{"formula": "triclinic H3Sn2PCO3Cl2", "sg": "P-1", "xc": "B1WC", "theoretical max. energy gap near EF [eV]": 4.331, "theoretical energy of the lowest unoccupied state relative to the highest occupied state [eV]": 4.331}